| compound | space group | method | formation energy per atom [eV/atom] |
|---|---|---|---|
| Hf$_{2}$Cs$_{2}$O$_{5}$ | C2/m, #12 | r²SCAN0 | -3.04 |
| Cd2Sn2As3P | C2 | r²SCANh | -0.21 |
| Ni$_{5}$B$_{2}$ | C2/c, #15 | r²SCAN | -0.26 |
| LaMoO4 | P21/c | r²SCAN+rVV10 | -2.88 |
| WOsB2 | Amm2 | r²SCAN | -0.05 |
| Fe$_{4}$MnSiB$_{2}$ | I4/mcm, #140 | r²SCAN | -0.28 |
| MnTi2O6 | C2/m | r²SCAN+U | -2.70 |
| h-InYO$_{3}$ | - | r²SCAN+rVV10 | -2.91 |